We ran DFT (LDA) on the Ba3LaO4 (010) surface (space group C2/m) (9.4 Å slab) and found that its work function is 2.5 eV.
We ran DFT-HSE06 on the Mg2Y2Cu (100) surface (space group Ibam) (6.4 Å slab) and found that its work function is 2.8 eV.
We ran rev-vdW-DF2 on the Pd4Au3Sn (100) surface (space group I4/mmm) (6.3 Å slab) and found that its work function is 5.2 eV.
When the Cu7Al3 (110) surface (space group C2/m) (3.6 Å slab) is calculated with DFT-HSE06 (remark: doubtful: the cells may differ in a second way, such as a distortion that only some of them made, so their differences needn't come from the stated change), the work function is 4.3 eV.